First-principles data

Q: What does PBEsol on HSE06 geometries give for a Ga–Ti defect pair (GaZr–TiZr) in monoclinic ZrO2 [P21/c] (charge 0, spin 1/2, about C1 symmetry, nucleus: Ti with 7 O at 1.85 to 2.48 Å, part of the defect, 1.96 Å from the atom with the most spin) (remark: not checked against measurements; a lower, rearranged state exists)?
A: The ⁴⁷Ti quadrupolar coupling constant is 22.9 MHz.

Q: What does PBEsol on rescaled r2SCAN geometries give for an I interstitial defect (I_i) in IrSi [Pnma] (another low-energy configuration, substitutional I on the Si sublattice with the ejected Si left off-lattice, I with 6 Ir and 2 Si neighbors and 0.12 Å from the closest Si site of the perfect crystal) (remark: not checked against measurements; the lowest interstitial has a host atom off its site, which may take a high barrier to reach; the small cell strains the interstitial, raising its energy)?
A: The E − E_ref (no ZPE, ref. = most stable site in r2SCAN, with I adjacent to 6 Ir + 3 Si and host Si moved off-lattice) is 0.01 eV.

Q: What does PBEsol on r2SCAN+rVV10 geometries give for a short-circuited Hf(0001)/Hf0.5Zr0.5O2(001)/Hf(0001) capacitor with a polar Pca2_1 film (8 cation planes thick, ordered alloy, hcp Hf strained to fit the film, abrupt single-domain model, polarization counted from cubic fluorite, polarized from bottom to top, with one O moved from the film's outermost layer into the electrode at the bottom interface, one per 79 Å², neutral cell) (remark: the same calculation in r2SCAN+rVV10 missed its lab check; the electrode is strained by up to 5.1%)?
A: The energy cost of moving the O atom from the film into the electrode is 0.05 eV.

Task: estimate the PBEsol result for the band of the Mo-O stretch of O bonded to Mo and Si (mixed with the Si-O stretch of O bonded to Mo and Si; one mode per cell) at the reacting site after the step O-H* + MoO2Cl2 → O-MoO2Cl* + HCl on Si0.5Ge0.5(100), with OH on each dimer's Si and H on its Ge, on alternate sides of the row (1.2 nm² cell) (remark: one random arrangement of the alloy; the product may have lower forms).
Answer: d_avg of the bonds involved in the stretching mode 1.831 Å

Q: What does RPBE ΔSCF on r2SCAN+rVV10 geometries give for a C atom (in C2H5; bonded to 3 H and C, and to Ta of the surface) of reacted EtSH (split into C2H5 (on Ta), S (on Ta) and H (on Ta)) on bare θ-TaN(0001), ending in Ta (at a coverage of 1.12/nm²) (remark: not checked against measurements; the surface is metastable, as it has a lower form; other products may be lower)?
A: The core-level C 1s binding-energy shift (relative to C bonded to 3 H and C in gaseous EtSH, after adding the adsorbate-free surface's work function) is -1.12 eV.

Q: What does r²SCAN give for the 15 O atoms (those within 4 Å of the defect) at an O vacancy holding two H (charge 0; as two H on metals; the missing O was bonded to 4 Zn; nearest metals Zn at 1.6 Å, Zn at 1.8 Å, Zn at 2.3 Å, Zn at 2.6 Å and Zn at 3.4 Å) in amorphous ternary oxide containing gallium and zinc in a mole ratio of 1 to 2 (remark: not checked against measurements; a learned potential made the glass)?
A: The site-averaged initial-state O 1s CLBE shift relative to the same sites without the defect is -0.02 eV.

Task: estimate the rev-vdW-DF2 result for the band of the up-and-down vibration of H bonded to three Mo (mixed with the in-plane vibration of H bonded to three Mo; one mode per cell) at the reacting site after the step NH3 → NH2* + H* (NH3 dissociates at a bond to H) on Mo(110)-(2×1)-O with O in threefold hollows at half-monolayer coverage (A_cell = 1.1 nm²) (remark: such values missed their lab check in r2SCAN+rVV10; the product may have lower forms).
Answer: harmonic vibrational wavenumber ν̃ 1308 cm⁻¹

Task: estimate the TASK result for N on O's site with added H near the interface of amorphous Al2O3 on ZnO(11-20) (2.3 Å from interface 1 on the ZnO side) (remark: one site in one model; the passivant doesn't stay bonded at the defect; the same calculation in HSE06 missed its lab check).
Answer: ε(+1/0) − E_VBM, ZnO 0.19 eV

Task: estimate the r2SCAN molecular dynamics result for one impact of a neutral 50 eV Ar atom on hydroxylated m-HfO2(-111) slab, 2.3 OH nm⁻² terminal and 2.3 OH nm⁻² bridging, after exchanging 3.1 OH per nm² for Cl (θ_i = 0°, aimed at a spot 0.1 Å from the highest-lying Hf atom, trajectory line 1.87 Å from O lying at the top and 0.10 Å from Hf lying 1.0 Å below the top, T = 0 K) (remark: the pseudopotentials make the closest collision's repulsion too high; the total energy wasn't well conserved; one trajectory, not a mean).
Answer: final KE of the retained atoms (t = 421 fs) 8.57 eV, final ΔE_pot (t = 421 fs) 12.21 eV and energy transferred to the surrounding solid, modelled by damping, over the full 421 fs trajectory 9.09 eV

Q: What does PBEsol on r2SCAN+rVV10 geometries give for a short-circuited Ir(111)/Hf0.5Zr0.5O2(111)/Ir(111) capacitor with the film in the ferroelectric Pca2_1 phase (6 cation planes thick, ordered alloy, fcc Ir strained to fit the film, abrupt single-domain model, polarization counted from cubic fluorite, with 1/2 O removed and 1/2 F added for each outermost cation at its top interface, polarized toward the top interface) (remark: not checked against measurements)?
A: The change in electron barrier height at the top interface relative to the stoichiometric interface is -0.21 eV.

Q: What does DD-RSH-CAM give for Mo on Ta's site in Aurivillius-phase SrBi2Ta2O9 [Cmc21] (remark: less sure for a partly filled d or f shell)?
A: The donor level (+/0) above E_v is 2.64 eV, the donor level (+/0) below E_c is 1.79 eV, the acceptor level (0/-) above E_v is 3.37 eV and the acceptor level (0/-) below E_c is 1.06 eV.

Q: What does r2SCAN with HSE06 band edges give for substitutional P on the Al site (PAl) in luzonite Ga3AlAs4 (atomically ordered alloy, each species in equilibrium with its pure elemental phase) (remark: not checked against measurements)?
A: The defect formation energy with E_F halfway between the VBM and CBM is 3.06 eV and the favoured charge state with the Fermi energy at the middle of the band gap is 1 e.

Q: What does PBEsol give for Sr/Ti co-substituted AlN in the layered hexagonal phase, kept flat, with cation-site fractions of 12.5% and 12.5%, respectively (σ = 0, single SQS configuration, Al36Sr6Ti6N48) (remark: not checked against measurements)?
A: The E − E_wz is 171.4 meV per formula unit.

Q: What does r2SCAN on HSE06 geometries give for a S–vacancy defect pair (SP–VIn) in InP (charge 0, spin 1, about Cs symmetry, nucleus: In with 4 P at 2.54 to 2.57 Å, 2.56 Å from the atom with the most spin, mean of 2 alike) (remark: the ground state is unsure)?
A: The spin density integrated over the atom's Voronoi cell is 0.001 electrons.

Task: estimate the binary-encounter-Bethe (BEB) theory on G0W0 levels//ωB97X-D3(BJ) result for gaseous InMe2(NHMe) (name: dimethyl(methylamido)indium) (remark: not checked against measurements).
Answer: incident electron energy at maximum ionization cross section 73 eV

Task: estimate the optB88-vdW//rev-vdW-DF2 result for the elementary step SiH2I2* → SiHI2* + H* on the Co/Si-terminated CoSi(100) surface precovered by 0.6 iPr-dad nm⁻² (1.56 nm² cell, iPr-dad: 1,4-diisopropyl-1,4-diazabutadiene) (remark: not checked against measurements; an adsorbed state may be short-lived; it may split as it lands).
Answer: reaction energy for separately adsorbed reactants and products -0.36 eV